- cadmium mercury zinc sulfide (Cd4HgZnS6) (P3m1): PBEsol bulk elastic modulus 63 GPa
- MgCdHf2O6 (Amm2): r2SCAN (remark: doubtful: the cell and its end members may not have kept one structure) E_mix (ref. CdHfO3 and MgHfO3, both Cmcm) 7.853 meV atom⁻¹
- Au6TeO6 (R-3): r2SCAN mass per unit volume 11.63 g/cm3, mean nearest-neighbour distance 2.026 Å, a-axis lattice constant 10.37 Å, c lattice constant 6.466 Å, average distance from the Au site to its 2 nearest neighbors 2.095 Å
- MgCN2 (R-3m), +1% uniaxial strain along [0001], other dimensions held: G0W0+BSE binding energy of the lowest Q = 0 exciton 1.529 eV, n_BSE(589 nm) 1.813
- rubidium potassium sulfide (RbKS5) (Cm): r2SCAN formation energy from the elements -0.73 eV per atom
- intermetallic VCo3Al2 (P4/mmm), uniaxially strained by +1.2% along [001]: PBEsol lowest optical-branch frequency at the BZ center (negative for an imaginary mode) 153.2 1/cm
- sodium lithium selenide (NaLiSe) (F-43m): PBEsol bulk elastic modulus 30 GPa
- SrTeO4 (P2/c): PBEsol average distance from the Te site to its 4 nearest neighbors 1.933 Å
- barium gallium selenide (BaGa2Se4) (I4/m): MACE-MPA-0 (machine-learned potential) lowest optical-branch frequency at the BZ center (negative for an imaginary mode) -50.05 1/cm
- PbSiO4 (I-4): PBE0 computed min. direct gap 4.810 eV
- intermetallic HfZr2NiRu2 (I4mm): HSEsol density of electronic states g(E) within roughly 0.4 eV on either side of the Fermi level 0.474 states/eV per atom
- C49 HfSi2, ε_biax = +1.5% in the (010) plane, all other strains zero: PBEsol computed band gap 0.00 eV [measured: unstrained HfSi2 (Cmcm): band gap = 0 eV (metallic, no gap)]